First-principles data

DFT (PBEsol) gives Ga3Al3P4Sb2 (space group P3m1) (cell parameters taken from Ga3Al3P4As2) a G_H of 33.37 GPa, a polycrystalline Young's modulus (Hill) of 89.70 GPa, an elastic modulus C11 of 140.0 GPa, an elastic modulus C12 of 74.45 GPa, an elastic modulus C13 of 64.54 GPa and an elastic modulus C33 of 177.2 GPa. PET-OMat-S (machine-learned potential) predicts that TiNb3P4 (space group Pmm2) has a G_H of 78.68 GPa, a polycrystalline Young's modulus (Hill) of 201.5 GPa, a ν_H of 0.280, an isotropic aggregate V_P of 6.498 km s⁻¹, a S-wave velocity of the polycrystalline material of 3.590 km s⁻¹ and an elastic-constant Debye temperature T_D of 479.6 K. PET-OMat-S (machine-learned potential) predicts that Mg3Al2P4 (space group C2/c) has a G_H of 25.95 GPa, a polycrystalline Young's modulus (Hill) of 66.28 GPa, a ν_H of 0.277, an isotropic aggregate V_P of 6.075 km s⁻¹, a S-wave velocity of the polycrystalline material of 3.374 km s⁻¹ and an elastic-constant Debye temperature T_D of 410.2 K. MACE-MPA-0 (machine-learned potential) predicts that CdGa2SiO6 (space group R3) has a G_H of 77.75 GPa, a polycrystalline Young's modulus (Hill) of 204.6 GPa, an elastic modulus C11 of 340.1 GPa, an elastic modulus C12 of 157.6 GPa, an elastic modulus C13 of 88.57 GPa and an elastic modulus C33 of 323.3 GPa. PET-OMat-S (machine-learned potential) predicts that K2GaH5 (space group P4/mmm) has a G_H of 12.27 GPa, a polycrystalline Young's modulus (Hill) of 30.17 GPa, an elastic modulus C11 of 36.58 GPa, an elastic modulus C12 of 2.72 GPa, an elastic modulus C13 of 9.75 GPa and an elastic modulus C33 of 56.14 GPa. SevenNet-0 (machine-learned potential) predicts that In3Al2P4As (space group R3m) has a G_H of 24.66 GPa, a polycrystalline Young's modulus (Hill) of 65.11 GPa, an elastic modulus C11 of 102.3 GPa, an elastic modulus C12 of 45.64 GPa, an elastic modulus C13 of 38.30 GPa and an elastic modulus C33 of 95.37 GPa. PET-OMat-S (machine-learned potential) gives Be2HgZnSeTe3 (space group Pmm2) a G_H of 25.81 GPa, a polycrystalline Young's modulus (Hill) of 65.86 GPa, a ν_H of 0.276, an isotropic aggregate V_P of 3.749 km s⁻¹, a S-wave velocity of the polycrystalline material of 2.086 km s⁻¹ and an elastic-constant Debye temperature T_D of 233.2 K. PET-OMat-S (machine-learned potential) gives Y3Mn4Ge4 (space group Immm) a G_H of 55.39 GPa, a polycrystalline Young's modulus (Hill) of 135.2 GPa, a ν_H of 0.220, an isotropic aggregate V_P of 4.889 km s⁻¹, a S-wave velocity of the polycrystalline material of 2.929 km s⁻¹ and an elastic-constant Debye temperature T_D of 367.0 K. MACE-MPA-0 (machine-learned potential) gives MnFe2Pt9 (space group P4/mmm) (remark: not the ground state) a G_H of 93.93 GPa, a polycrystalline Young's modulus (Hill) of 249.3 GPa, an elastic modulus C11 of 335.1 GPa, an elastic modulus C12 of 193.5 GPa, an elastic modulus C13 of 193.6 GPa and an elastic modulus C33 of 331.6 GPa. MACE-MPA-0 (machine-learned potential) gives Mg4Sn4TeSSe6 (space group Cm) a G_H of 13.09 GPa, a polycrystalline Young's modulus (Hill) of 34.89 GPa, a ν_H of 0.333, an isotropic aggregate V_P of 3.472 km s⁻¹, a S-wave velocity of the polycrystalline material of 1.739 km s⁻¹ and an elastic-constant Debye temperature T_D of 189.2 K. PET-OMat-S (machine-learned potential) predicts that Pt8Ni (space group I4/mmm) has a G_H of 53.53 GPa, a polycrystalline Young's modulus (Hill) of 148.9 GPa, an elastic modulus C11 of 313.3 GPa, an elastic modulus C12 of 164.1 GPa, an elastic modulus C13 of 206.0 GPa and an elastic modulus C33 of 267.5 GPa. PET-MAD-S 1.6 (machine-learned potential) gives IrSbSe (space group P21/c) a G_H of 73.99 GPa, a polycrystalline Young's modulus (Hill) of 185.9 GPa, a ν_H of 0.257, an isotropic aggregate V_P of 4.669 km s⁻¹, a S-wave velocity of the polycrystalline material of 2.672 km s⁻¹ and an elastic-constant Debye temperature T_D of 320.4 K. PET-MAD-S 1.6 (machine-learned potential) predicts that Mg4Pd3Cu (space group Cmmm) has a G_H of 29.49 GPa, a polycrystalline Young's modulus (Hill) of 79.33 GPa, a maximum zone-centre vibrational frequency of the computational cell of 309.9 1/cm, an energy relative to the I4/mmm ordering of 0.800 meV/atom, a ν_H of 0.345 and an isotropic aggregate V_P of 4.413 km s⁻¹. PET-OMat-S (machine-learned potential) gives Pb3Zn2Te5 (space group R-3m) a G_H of 7.07 GPa, a polycrystalline Young's modulus (Hill) of 20.06 GPa, an elastic modulus C11 of 49.09 GPa, an elastic modulus C12 of 39.26 GPa, an elastic modulus C13 of 30.38 GPa and an elastic modulus C33 of 68.06 GPa. PET-OMat-S (machine-learned potential) gives NbW5Mo2 (space group P4/mmm) a G_H of 118.3 GPa, a polycrystalline Young's modulus (Hill) of 309.5 GPa, a maximum zone-centre vibrational frequency of the computational cell of 266.4 1/cm, an energy relative to the I4/mmm ordering of -1.111 meV/atom, a ν_H of 0.308 and an isotropic aggregate V_P of 5.269 km s⁻¹. MACE-MPA-0 (machine-learned potential) gives AgCo2Cu2Al5 (space group C2/m) a G_H of 64.68 GPa, a polycrystalline Young's modulus (Hill) of 165.4 GPa, a ν_H of 0.279, an isotropic aggregate V_P of 6.067 km s⁻¹, a S-wave velocity of the polycrystalline material of 3.360 km s⁻¹ and an elastic-constant Debye temperature T_D of 460.9 K.